Computed values

We ran r2SCAN on PbTaS₂ in P6₃/mmc, #194 and found that its volume is 22 Å³ per atom.
When Li₇W₅O₁₆ in P1, #1 is calculated with r²SCAN+U+rVV10, the volume is 11 Å³ per atom.
We ran r²SCAN+rVV10 on Cd₃BeS₄ in I4̄2m, #121 and found that its volume is 22 Å³ per atom.
When MnFeB in C2/m, #12 is calculated with r2SCAN, the volume is 9 Å³ per atom.
When Ge₅Te₆ in R3̄, #148 is calculated with HSE06, the volume is 31 Å³ per atom.
We ran r2SCAN on CaMg₄Zn in Pmma, #51 and found that its volume is 24 Å³ per atom.
When Heusler ScCu₂Al is calculated with r2SCAN, the volume is 15 Å³ per atom.
We ran r²SCANh on Sr₂W₃O₁₀ in C2/m, #12 and found that its volume is 13 Å³ per atom.